First-principles data

DFT-r2SCAN run on largely disordered Sr3Ta deposited on HfO2 (remark: a learned potential made the glass) finished: separated-electrode WF = 2.758 eV, work of separation with slabs frozen at the interface geometry = 3.383 J m⁻²
DFT-r2SCAN run on largely disordered BeRh deposited on ZrO2, interfacial oxygen 4.5 nm⁻² (remark: a learned potential made the glass) finished: separated-electrode WF = 5.039 eV
DFT-r2SCAN run on crystalline Hf3YN4 deposited on Al2O3 (remark: a learned potential made the glass) finished: separated-electrode WF = 3.582 eV, work of separation with slabs frozen at the interface geometry = 1.967 J m⁻²
DFT-r2SCAN run on crystalline WZrC2 deposited on ZrO2, interfacial oxygen 2 nm⁻² (remark: a learned potential made the glass) finished: separated-electrode WF = 5.084 eV, work of separation with slabs frozen at the interface geometry = 3.644 J m⁻²